DFT results

Task: estimate the optB88-vdW//rev-vdW-DF2 result for the reaction Pt(MeCp)(CH3)3(g) + 9 NH3(g) → Pt(s) + 9 HCN(g) + 17 H2(g) (remark: this method missed its lab check, putting depositions too far uphill).
Answer: reaction energy (electronic) 18.13 eV, reaction free energy at 200 °C with each gas at 1 bar 4.50 eV, reaction free energy at 300 °C with each gas at 1 bar 2.45 eV and reaction free energy at 400 °C with each gas at 1 bar 0.35 eV

Task: estimate the optB88-vdW//rev-vdW-DF2 result for the reaction 2 Ni(PF3)4(g) + 3 AlI3(g) + 9/2 H2(g) → Ni2Al3(s) + 8 PF3(g) + 9 HI(g) (remark: this method missed its lab check, putting depositions too far uphill).
Answer: reaction energy (electronic) 9.41 eV, reaction free energy at 200 °C with each gas at 1 bar 3.16 eV, reaction free energy at 300 °C with each gas at 1 bar 2.01 eV and reaction free energy at 400 °C with each gas at 1 bar 0.87 eV

Task: estimate the rev-vdW-DF2 result for the reaction MoBr4(g) + 3/2 H2(g) → Mo(s) + 1/2 Br2(g) + 3 HBr(g) (remark: this method missed its lab check, putting depositions too far uphill).
Answer: reaction energy (electronic) 1.26 eV, reaction free energy at 200 °C with each gas at 1 bar 0.66 eV, reaction free energy at 300 °C with each gas at 1 bar 0.54 eV and reaction free energy at 400 °C with each gas at 1 bar 0.42 eV

Task: estimate the RPBE//rev-vdW-DF2 result for the net reaction HfF4(g) + 3SiCl4(g) + 6H2(g) = HfSi(s) + 2SiF2(g) + 12HCl(g) (remark: this method missed its lab check, putting depositions too far uphill).
Answer: reaction energy (electronic) 11.36 eV, reaction free energy at 200 °C with each gas at 1 bar 8.07 eV, reaction free energy at 300 °C with each gas at 1 bar 7.39 eV and reaction free energy at 400 °C with each gas at 1 bar 6.73 eV

Task: estimate the r2SCAN+rVV10//rev-vdW-DF2 result for the reaction 1.085 W(s) + O3(g) → 0.06383 W17O47(s) (remark: not checked against measurements).
Answer: reaction energy (electronic) -11.29 eV, reaction free energy at 200 °C with each gas at 1 bar -10.28 eV, reaction free energy at 300 °C with each gas at 1 bar -10.08 eV and reaction free energy at 400 °C with each gas at 1 bar -9.89 eV

Q: What does r2SCAN+rVV10//rev-vdW-DF2 give for the reaction Cu(hfac)2(g) + 2 Al(CH3)3(g) → Cu(s) + 2 Al(hfac)(CH3)2(g) + 2 CH3(g) (hfac: hexafluoroacetylacetonate) (remark: this method missed its lab check, putting depositions too far uphill)?
A: The reaction energy (electronic) is -1.66 eV, the reaction free energy at 200 °C with each gas at 1 bar is -2.34 eV, the reaction free energy at 300 °C with each gas at 1 bar is -2.46 eV and the reaction free energy at 400 °C with each gas at 1 bar is -2.58 eV.

Q: What does RPBE//rev-vdW-DF2 give for the reaction Ti(C6H6)2(g) + 3/2 SiH3Cl(g) → TiSi(s) + 2 C6H6(g) + 1/2 SiHCl3(g) + 2 H2(g) (remark: this method missed its lab check, putting depositions too far uphill)?
A: The reaction energy (electronic) is -1.98 eV, the reaction free energy at 200 °C with each gas at 1 bar is -3.07 eV, the reaction free energy at 300 °C with each gas at 1 bar is -3.28 eV and the reaction free energy at 400 °C with each gas at 1 bar is -3.50 eV.

Q: What does RPBE//rev-vdW-DF2 give for the reaction Ru(PhEt)(chd)(g) + 35/4 O2(g) → Ru(s) + C6H6(g) + 8 CO2(g) + 9/2 H2(g) + 3/2 H2O(g) (PhEt: ethylbenzene, chd: 1,3-cyclohexadiene) (remark: this method missed its lab check, putting depositions too far uphill)?
A: The reaction energy (electronic) is -35.03 eV, the reaction free energy at 200 °C with each gas at 1 bar is -38.72 eV, the reaction free energy at 300 °C with each gas at 1 bar is -39.35 eV and the reaction free energy at 400 °C with each gas at 1 bar is -40.00 eV.

Task: estimate the optB88-vdW//rev-vdW-DF2 result for the gas-to-solid reaction forming one ZrSi2(s) from ZrCl4(g) and 2 Si2H6(g), with 2 SiCl2(g) and 6 H2(g) as by-products (remark: this method missed its lab check, putting depositions too far uphill).
Answer: reaction energy (electronic) 2.89 eV, reaction free energy at 200 °C with each gas at 1 bar -0.05 eV, reaction free energy at 300 °C with each gas at 1 bar -0.59 eV and reaction free energy at 400 °C with each gas at 1 bar -1.15 eV

Q: What does RPBE//rev-vdW-DF2 give for the gas-to-solid reaction forming one TiSi2(s) from TiI4(g) and 4 SiH2Cl2(g), with 2 SiI2(g) and 8 HCl(g) as by-products (remark: this method missed its lab check, putting depositions too far uphill)?
A: The reaction energy (electronic) is 8.44 eV, the reaction free energy at 200 °C with each gas at 1 bar is 5.11 eV, the reaction free energy at 300 °C with each gas at 1 bar is 4.46 eV and the reaction free energy at 400 °C with each gas at 1 bar is 3.81 eV.

Q: What does RPBE//rev-vdW-DF2 give for the reaction W(CH3)6(g) + 6 H2O2(g) → W(s) + 6 CO2(g) + 15 H2(g) (remark: this method missed its lab check, putting depositions too far uphill)?
A: The reaction energy (electronic) is -16.64 eV, the reaction free energy at 200 °C with each gas at 1 bar is -26.92 eV, the reaction free energy at 300 °C with each gas at 1 bar is -28.52 eV and the reaction free energy at 400 °C with each gas at 1 bar is -30.13 eV.

Task: estimate the optB88-vdW//rev-vdW-DF2 result for the reaction Ru(Me-amd)2(CO)2(g) + Al(C2H5)3(g) → RuAl(s) + 5 C2H4(g) + 4 HCN(g) + 2 CO(g) + 9/2 H2(g) (Me-amd: N,N'-dimethylacetamidinate) (remark: this method missed its lab check, putting depositions too far uphill).
Answer: reaction energy (electronic) 11.05 eV, reaction free energy at 200 °C with each gas at 1 bar 0.40 eV, reaction free energy at 300 °C with each gas at 1 bar -1.47 eV and reaction free energy at 400 °C with each gas at 1 bar -3.34 eV

Q: What does rev-vdW-DF2 give for the reaction Co(iPr-amd)2(g) + 4 SiH3Cl(g) → CoSi2(s) + 2 HiPr-amd(g) + 2 SiCl2(g) + 5 H2(g) (HiPr-amd: N,N'-diisopropylacetamidine, iPr-amd: N,N'-diisopropylacetamidinate) (remark: this method missed its lab check, putting depositions too far uphill)?
A: The reaction energy (electronic) is -1.04 eV, the reaction free energy at 200 °C with each gas at 1 bar is -3.60 eV, the reaction free energy at 300 °C with each gas at 1 bar is -4.11 eV and the reaction free energy at 400 °C with each gas at 1 bar is -4.63 eV.

Q: What does RPBE//rev-vdW-DF2 give for the reaction 3 HfCl4(g) + 4 NH3(g) → Hf3N4(s) + 12 HCl(g) (remark: this method missed its lab check, putting depositions too far uphill)?
A: The reaction energy (electronic) is 10.74 eV, the reaction free energy at 200 °C with each gas at 1 bar is 7.10 eV, the reaction free energy at 300 °C with each gas at 1 bar is 6.59 eV and the reaction free energy at 400 °C with each gas at 1 bar is 6.06 eV.

Q: What does r2SCAN+rVV10//rev-vdW-DF2 give for the reaction Ir(acac)(CO)2(g) + B2H6(g) → Ir(s) + 3/2 C2H4(g) + 4 CO(g) + 1/2 H2(g) + 2 BH3(g) (acac: acetylacetonate) (remark: this method missed its lab check, putting depositions too far uphill)?
A: The reaction energy (electronic) is 7.36 eV, the reaction free energy at 200 °C with each gas at 1 bar is 2.39 eV, the reaction free energy at 300 °C with each gas at 1 bar is 1.49 eV and the reaction free energy at 400 °C with each gas at 1 bar is 0.59 eV.

Task: estimate the optB88-vdW//rev-vdW-DF2 result for the reaction 4 Pt(s) + Si2H6(g) → 2 Pt2Si(s) + 3 H2(g) (remark: not checked against measurements).
Answer: reaction energy (electronic) -4.35 eV, reaction free energy at 200 °C with each gas at 1 bar -5.31 eV, reaction free energy at 300 °C with each gas at 1 bar -5.49 eV and reaction free energy at 400 °C with each gas at 1 bar -5.67 eV

Task: estimate the optB88-vdW//rev-vdW-DF2 result for the reaction Ti(N(CH3)2)2Cl2(g) → 1/2 TiN(s) + C(s) + 1/2 TiCl4(g) + 3/4 N2(g) + 3 CH4(g) (remark: this method missed its lab check, putting depositions too far uphill).
Answer: reaction energy (electronic) -1.69 eV, reaction free energy at 200 °C with each gas at 1 bar -3.89 eV, reaction free energy at 300 °C with each gas at 1 bar -4.29 eV and reaction free energy at 400 °C with each gas at 1 bar -4.68 eV

Task: estimate the optB88-vdW//rev-vdW-DF2 result for the reaction MoI4(g) + 12 SiH2Cl2(g) → MoSi2(s) + 8 SiHCl3(g) + 2 SiI2(g) + 8 H2(g) (remark: this method missed its lab check, putting depositions too far uphill).
Answer: reaction energy (electronic) -0.58 eV, reaction free energy at 200 °C with each gas at 1 bar -3.12 eV, reaction free energy at 300 °C with each gas at 1 bar -3.57 eV and reaction free energy at 400 °C with each gas at 1 bar -4.03 eV

Q: What does RPBE//rev-vdW-DF2 give for the reaction 1/2 [Cu(Me-amd)]2(g) + 2 [AlH(CH3)2]2(g) → CuAl(s) + Al(Me-amd)(CH3)2(g) + 2 Al(CH3)3(g) + 2 H2(g) (Me-amd: N,N'-dimethylacetamidinate) (remark: this method missed its lab check, putting depositions too far uphill)?
A: The reaction energy (electronic) is -1.13 eV, the reaction free energy at 200 °C with each gas at 1 bar is -3.01 eV, the reaction free energy at 300 °C with each gas at 1 bar is -3.37 eV and the reaction free energy at 400 °C with each gas at 1 bar is -3.73 eV.

Q: What does rev-vdW-DF2 give for the overall reaction Ni(PF3)4 (g) + 2SiH2I2 (g) → NiSi (s) + SiI4 (g) + 4PF3 (g) + 2H2 (g) (remark: this method missed its lab check, putting depositions too far uphill)?
A: The reaction energy (electronic) is 0.70 eV, the reaction free energy at 200 °C with each gas at 1 bar is -2.21 eV, the reaction free energy at 300 °C with each gas at 1 bar is -2.75 eV and the reaction free energy at 400 °C with each gas at 1 bar is -3.29 eV.

Q: What does RPBE//rev-vdW-DF2 give for the gas–solid reaction 5 TiF4(g) + 16 Si2Cl6(g) → Ti5Si3(s) + 19 SiCl4(g) + 10 SiCl2F2(g) (remark: this method missed its lab check, putting depositions too far uphill)?
A: The reaction energy (electronic) is -2.53 eV, the reaction free energy at 200 °C with each gas at 1 bar is -6.81 eV, the reaction free energy at 300 °C with each gas at 1 bar is -7.59 eV and the reaction free energy at 400 °C with each gas at 1 bar is -8.35 eV.

Task: estimate the r2SCAN+rVV10//rev-vdW-DF2 result for the reaction TiI4(g) + 1/2 H2(g) + NH3(g) → TiN(s) + 4 HI(g) (remark: this method missed its lab check, putting depositions too far uphill).
Answer: reaction energy (electronic) 1.69 eV, reaction free energy at 200 °C with each gas at 1 bar 0.46 eV, reaction free energy at 300 °C with each gas at 1 bar 0.29 eV and reaction free energy at 400 °C with each gas at 1 bar 0.12 eV

Q: What does rev-vdW-DF2 give for the reaction Co(iPr-amd)2(g) + 12 O2(g) → Co(s) + 12 CO2(g) + 4 HCN(g) + 15 H2(g) (iPr-amd: N,N'-diisopropylacetamidinate) (remark: this method missed its lab check, putting depositions too far uphill)?
A: The reaction energy (electronic) is -36.83 eV, the reaction free energy at 200 °C with each gas at 1 bar is -50.88 eV, the reaction free energy at 300 °C with each gas at 1 bar is -53.18 eV and the reaction free energy at 400 °C with each gas at 1 bar is -55.52 eV.

Q: What does optB88-vdW//rev-vdW-DF2 give for the reaction 21/5 Ti5Si3(s) + SiH3CH3(g) → 17/5 Ti5Si4(s) + 3 TiH2(s) + TiC(s) (remark: not checked against measurements)?
A: The reaction energy (electronic) is -4.53 eV, the reaction free energy at 200 °C with each gas at 1 bar is -3.40 eV, the reaction free energy at 300 °C with each gas at 1 bar is -3.14 eV and the reaction free energy at 400 °C with each gas at 1 bar is -2.87 eV.